{"compound": "RhAgAuZn₃", "space_group": "I4/mmm", "method": "PET-OMAD-S (machine-learned potential)", "formation enthalpy [eV per atom]": -0.28}
{"compound": "Zr₄Fe₂As₃", "space_group": "Amm2", "method": "DFT-LDA", "remark": "doubtful: it includes the strain energy of another functional's geometry", "formation enthalpy [eV per atom]": -0.81}